hybrid DFT (HSE06) gives the V_Al-S_N associate in wurtzite aluminum nitride (charge +1, spin 3/2, about Cs symmetry, nucleus: Al with 4 N at 1.88 to 1.89 Å, 1.88 Å from the atom with the most spin, mean of 2 alike, the higher in isotropic coupling's size of 2 such) (remark: the ground state is unsure) a quadrupole coupling eQVzz/h of ²⁷Al of -2.74 MHz, a field-gradient asymmetry η of 0.75, a net spin on the atom (in its Voronoi cell) of -0.001 electrons, a net s spin on the atom (in its PAW sphere) of -0.003 electrons, a net p spin on the atom (in its PAW sphere) of -0.005 electrons and a net d spin on the atom (in its PAW sphere) of 0.004 electrons.